When a surface O atom (bonded to 3 Hf, and to O of the adsorbate; 3.1 Å below the adsorbate-free surface's top heavy atom) beside adsorbed atomic O on fluorinated m-HfO2(-111) slab with 18.3 F atoms per nm² of surface (coverage 0.76 per nm²) is calculated with r²SCAN+rVV10 (remark: the surface is metastable, as it has a lower form; a bond of the surface opens), the length of the shortest oxygen–hafnium bond is 2.18 Å, the longest O-Hf bond distance is 2.31 Å and the oxygen–oxygen bond length to the adsorbed species is 1.49 Å.